Calculated properties

GaAl2As3 in I-4m2, (100) surface, 4.1 Å film by HSE06@PBE → computed E<sub>gap</sub> 2.49 eV
IrTi<sub>3</sub>Si<sub>4</sub> in Pm by DFT-r2SCAN → DOS within ~0.4 eV of E<sub>F</sub> 0.515 states/eV per atom